CaY$_3$Si$_8$ (space group P$\bar{4}$m2) | DFT-r2SCAN | color coordinate L* 81 | CIE 1976 a* coordinate -1 | CIELAB b* (+ yellow, − blue) 5 | C* (CIELAB color) 5
Y$_2$At$_3$ (space group C2/m) | r2SCAN+rVV10 | n(Y 4d) per atom summed over filled states 1.9 | yttrium 4d band centre (filled states only, valence band top at zero) -1.87 eV | n(At 6p) per atom summed over filled states 5.2 | astatine 6p band centre (filled states only, valence band top at zero) -3.59 eV
Ag$_3$ZnCl$_6$ (space group Cmc2$_1$) | DFT-r2SCAN | E$_{form}$ -0.81 eV atom⁻¹
Ba$_6$TeSe$_3$S$_2$ (space group C2/m) | r2SCAN + SOC | r²SCAN bandgap including SOC 1.95 eV